Simulation summary

Q: What does optB88-vdW give for cubic Cd₃SbI₃ (Pm3̄m)?
A: The near-Fermi-level density of states (DOS, window half-width ≈ 0.2 eV) is 0.328 states/eV per atom, the Hill-averaged shear modulus GH is 16.63 GPa, the Hill-averaged Young's modulus is 43.40 GPa, the elastic constant C11 is 76.21 GPa, the elastic constant C12 is 17.52 GPa and the elastic constant C44 is 11.15 GPa.

Q: What does DFT-PBEsol give for InGeP (P63mc) (on the lattice of NaGeP)?
A: The near-Fermi-level density of states (DOS, window half-width ≈ 0.2 eV) is 0.378 states/eV per atom.

Task: estimate the BLYP result for cubic Hf₄BC₃ (Pm3̄m).
Answer: near-Fermi-level density of states (DOS, window half-width ≈ 0.2 eV) 0.277 states/eV per atom

Task: estimate the DFT-PBEsol result for rhombohedral InZr₂N (R3m) (lattice parameters set to Ti₂InN values).
Answer: near-Fermi-level density of states (DOS, window half-width ≈ 0.2 eV) 0.395 states/eV per atom and average vF 4.012 10⁵ m/s

Q: What does DFT (r2SCAN) give for tetragonal Al₃Cu₄Ta (P4/mmm) (remark: doubtful)?
A: The near-Fermi-level density of states (DOS, window half-width ≈ 0.2 eV) is 0.225 states/eV per atom.

Task: estimate the DFT (r2SCAN) result for Ti4O5 (I4/m) (+3% uniaxial strain along [001], other dimensions held).
Answer: near-Fermi-level density of states (DOS, window half-width ≈ 0.2 eV) 0.405 states/eV per atom, E_strained − E_unstrained 12.67 meV/atom and stress along the uniaxial loading direction (positive for tension) 12.87 GPa

Task: estimate the hybrid DFT (HSE06) result for trigonal Ag₂Se (P3̄m1).
Answer: near-Fermi-level density of states (DOS, window half-width ≈ 0.2 eV) 0.078 states/eV per atom

Task: estimate the hybrid DFT (HSE06) result for monoclinic MoWPAs₃ (Cm).
Answer: near-Fermi-level density of states (DOS, window half-width ≈ 0.2 eV) 0.153 states/eV per atom

Q: What does hybrid DFT (HSE06) give for tetragonal AlIrTiCa (P4/nmm) ((110) biaxial strain, ε∥ = -1.5%, ε⊥ = 0) (remark: doubtful: the average over energy may be far from the value at the Fermi level itself, and can even change the other way)?
A: The near-Fermi-level density of states (DOS, window half-width ≈ 0.2 eV) is 0.078 states/eV per atom.

Task: estimate the vdW-DF-cx result for orthorhombic Hf₂FeSi₂ (Immm).
Answer: near-Fermi-level density of states (DOS, window half-width ≈ 0.2 eV) 0.605 states/eV per atom

Q: What does DFT (r2SCAN) give for orthorhombic Ni₃Co₄Fe (Pmm2)?
A: The near-Fermi-level density of states (DOS, window half-width ≈ 0.2 eV) is 0.835 states/eV per atom, the spin polarization ratio near the Fermi energy is -68.37 % and the largest single-site spin moment (m_max) is 2.917 μB.

Task: estimate the DFT (LDA) result for Ni2InBi (P4mm).
Answer: near-Fermi-level density of states (DOS, window half-width ≈ 0.2 eV) 0.436 states/eV per atom and average vF 5.259 10⁵ m/s

Q: What does r2SCAN+rVV10 give for tetragonal PdTiSi₂ (P4/mmm) (biaxial ε∥ = +1%, (001) plane)?
A: The near-Fermi-level density of states (DOS, window half-width ≈ 0.2 eV) is 0.449 states/eV per atom and the average vF is 4.593 10⁵ m/s.

Task: estimate the DFT-PBEsol result for rhombohedral Mo₃W₄ (R3̄m) (biaxial ε∥ = -2.4%, (0001) plane).
Answer: near-Fermi-level density of states (DOS, window half-width ≈ 0.2 eV) 0.528 states/eV per atom, E_strained − E_unstrained 29.23 meV/atom and average in-plane normal stress (+ tensile, − compressive) -12.48 GPa

Task: estimate the optB88-vdW result for rhombohedral Cd₃In₄ (R3̄m) (at p = 4.5 GPa) (remark: doubtful).
Answer: near-Fermi-level density of states (DOS, window half-width ≈ 0.2 eV) 0.406 states/eV per atom

Task: estimate the DFT-PBEsol result for hexagonal Pt₃Mn (P6₃/mmc) (lattice parameters set to MnFe₃ values) (remark: doubtful).
Answer: near-Fermi-level density of states (DOS, window half-width ≈ 0.2 eV) 1.145 states/eV per atom

Task: estimate the vdW-DF result for hexagonal NiCuS₂ (P6₃/mmc).
Answer: near-Fermi-level density of states (DOS, window half-width ≈ 0.2 eV) 0.639 states/eV per atom

Task: estimate the DFT (r2SCAN) result for VTa2TiN4 (P3m1).
Answer: near-Fermi-level density of states (DOS, window half-width ≈ 0.2 eV) 0.397 states/eV per atom

Task: estimate the DFT (r2SCAN) result for Au (Fm-3m) (-2.4% uniaxial strain along [110]).
Answer: near-Fermi-level density of states (DOS, window half-width ≈ 0.2 eV) 0.269 states/eV per atom and average vF 14.36 10⁵ m/s

Q: What does hybrid DFT (HSE06) give for monoclinic Sn₂AgNi₃Sb (Cm) (biaxial ε∥ = -1.5%, (100) plane)?
A: The near-Fermi-level density of states (DOS, window half-width ≈ 0.2 eV) is 0.320 states/eV per atom, the E_strained − E_unstrained is 4.116 meV/atom and the average in-plane normal stress (+ tensile, − compressive) is -2.322 GPa.

Q: What does DFT (r2SCAN) give for orthorhombic CoFeCrYC (Pmmm) (biaxial ε∥ = -4.5%, (001) plane)?
A: The near-Fermi-level density of states (DOS, window half-width ≈ 0.2 eV) is 0.741 states/eV per atom, the spin polarization ratio near the Fermi energy is -59.10 % and the largest single-site spin moment (m_max) is 2.223 μB.

Q: What does DFT (r2SCAN) give for SrCu2GeSb2 (P-3m1) (on the lattice of SrCu2SnSb2)?
A: The near-Fermi-level density of states (DOS, window half-width ≈ 0.2 eV) is 0.153 states/eV per atom, the Hill-averaged shear modulus GH is 17.06 GPa, the Hill-averaged Young's modulus is 45.29 GPa, the elastic constant C11 is 88.77 GPa, the elastic constant C12 is 51.52 GPa and the elastic constant C13 is 25.84 GPa.

Q: What does DFT (r2SCAN) give for monoclinic Sn₂Cu₃Pd₄ (C2/m) (biaxial ε∥ = +2%, (100) plane)?
A: The near-Fermi-level density of states (DOS, window half-width ≈ 0.2 eV) is 0.279 states/eV per atom and the average in-plane normal stress (+ tensile, − compressive) is 4.670 GPa.

Q: What does r2SCAN+D3(BJ) give for ZrNiAs (Cmcm) (+1.6% biaxial strain in the (001) plane, other dimensions held)?
A: The near-Fermi-level density of states (DOS, window half-width ≈ 0.2 eV) is 0.781 states/eV per atom, the E_strained − E_unstrained is 8.570 meV/atom and the average in-plane normal stress (+ tensile, − compressive) is 5.070 GPa.

Task: estimate the DFT-PBEsol result for trigonal Rh₂LaO₆ (P3̄1m) (biaxial ε∥ = +1.2%, (101̄0) plane).
Answer: near-Fermi-level density of states (DOS, window half-width ≈ 0.2 eV) 0.550 states/eV per atom, spin polarization ratio near the Fermi energy -5.81 %, largest single-site spin moment (m_max) 0.735 μB, E_strained − E_unstrained 1.579 meV/atom and average in-plane normal stress (+ tensile, − compressive) 1.888 GPa

Q: What does rSCAN give for monoclinic Al₄CuIr₃ (P2/m)?
A: The near-Fermi-level density of states (DOS, window half-width ≈ 0.2 eV) is 0.323 states/eV per atom.

Task: estimate the DFT (LDA) result for Ba3Mg3In2Ga (P-62m) (+3% biaxial strain in the (11-20) plane).
Answer: near-Fermi-level density of states (DOS, window half-width ≈ 0.2 eV) 0.895 states/eV per atom

Q: What does DFT (r2SCAN) give for tetragonal Bi₅SnBa₂ (I4mm) (lattice parameters set to Ba₂AlBi₅ values)?
A: The near-Fermi-level density of states (DOS, window half-width ≈ 0.2 eV) is 0.413 states/eV per atom, the Hill-averaged shear modulus GH is 14.76 GPa, the Hill-averaged Young's modulus is 39.15 GPa, the elastic constant C11 is 72.47 GPa, the elastic constant C12 is 27.24 GPa and the elastic constant C13 is 26.86 GPa.

Task: estimate the DFT (r2SCAN) result for monoclinic WNbTaHfC₄ (Cm) (-0.5% uniaxial strain parallel to [001]).
Answer: near-Fermi-level density of states (DOS, window half-width ≈ 0.2 eV) 0.296 states/eV per atom, E_strained − E_unstrained 0.448 meV/atom and stress along the uniaxial loading direction (positive for tension) -2.558 GPa

Q: What does DFT (r2SCAN) give for hexagonal In₂AuNi₃ (P6/mmm) (biaxial ε∥ = -1.6%, (0001) plane)?
A: The near-Fermi-level density of states (DOS, window half-width ≈ 0.2 eV) is 0.767 states/eV per atom, the E_strained − E_unstrained is 7.305 meV/atom and the average in-plane normal stress (+ tensile, − compressive) is -4.623 GPa.

Q: What does DFT-PBEsol give for trigonal IrNa₂F₆ (P3̄1m) (at p = 5 GPa)?
A: The near-Fermi-level density of states (DOS, window half-width ≈ 0.2 eV) is 0.817 states/eV per atom, the spin polarization ratio near the Fermi energy is -99.07 % and the largest single-site spin moment (m_max) is 0.481 μB.

Q: What does DFT (r2SCAN) give for monoclinic Mo₂TiSi₃Ge₃ (C2) (+2.4% uniaxial strain parallel to [010])?
A: The near-Fermi-level density of states (DOS, window half-width ≈ 0.2 eV) is 0.334 states/eV per atom, the E_strained − E_unstrained is 7.228 meV/atom and the stress along the uniaxial loading direction (positive for tension) is 6.480 GPa.